NbVRb<sub>2</sub>O<sub>6</sub> [Fm-3m, No. 225]; rSCAN (remark: doubtful); electron band mass: 0.42 m0
PbZn<sub>2</sub>O<sub>4</sub> [Fd-3m, No. 227]; mBJ; electron band mass: 0.25 m0